First-principles data

crystal & symmetry & method & remark & net moment [μB per atom] \\
\hline
FeSeS & Pca2$_1$, No. 29 & r²SCAN & - & 0.00 \\
CeMo3Ru3B5 & P-6 & r²SCAN & - & 0.00 \\
InTaO3 & Fd-3m & r²SCAN & - & 0.00 \\
BeRb$_4$P$_2$ & R$\bar{3}$m, No. 166 & r²SCAN & - & 0.00 \\
Be$_3$As$_2$ (beryllium arsenide) & P4$_2$/nmc, No. 137 & r²SCAN+rVV10 & - & 0.00 \\
InPtK$_2$ & I$\bar{4}$2m, No. 121 & r²SCAN & - & 0.00 \\
Pd$_9$Fe$_6$Ce & R$\bar{3}$m, No. 166 & r²SCAN & - & 1.30 \\
Mg$_9$CaO$_{10}$ & Pmmm, No. 47 & r²SCAN & - & 0.00 \\
W$_2$RbOF$_5$ & F222, No. 22 & r²SCAN+rVV10 & - & 0.00 \\
P$_2$H$_4$O$_2$F$_2$ & Cmme, No. 67 & r²SCAN+rVV10 & - & 0.00 \\
ThCuRbS$_3$ & Cmcm, No. 63 & r²SCAN & - & 0.00 \\
KNiCl$_3$ (potassium trichloronickelate(II)) & P6$_3$/mmc, No. 194 & GGA-PBE & - & 0.00 \\
ZnHgMg$_2$Po$_4$ & I$\bar{4}$, No. 82 & r²SCAN+rVV10 & - & 0.00 \\
wurtz-stannite CdAg$_2$GeS$_4$ & - & r²SCAN & - & 0.00 \\
Gd2AuAs2 & P63/mmc & r²SCAN & - & 0.00 \\
TiLiNaO$_3$ & C2/m, No. 12 & HSE06 & - & 0.00 \\
FePb$_3$Sb$_8$O$_{24}$ & P$\bar{3}$1m, No. 162 & r²SCAN+U+rVV10 & the magnetic order is undecided & 0.11 \\
MgNaSi & P4/nmm, No. 129 & GGA-PBE & - & 0.00 \\
Cu$_5$Rb$_4$O$_{10}$ & Fmmm, No. 69 & r²SCAN & - & 0.05 \\
FePtC$_2$N$_2$ & R$\bar{3}$m, No. 166 & r²SCAN & - & 0.00 \\
Cr$_4$Cu$_3$CaO$_{12}$ & Im$\bar{3}$, No. 204 & r²SCAN & - & 0.00 \\
SrLaFe2O6 & Cm & r²SCAN+U & the magnetic order is undecided & 0.00 \\
TaTlF$_6$ & R$\bar{3}$m, No. 166 & r²SCAN & - & 0.00 \\
BiRbS$_2$ & R$\bar{3}$m, No. 166 & HSE06+D3 & - & 0.00 \\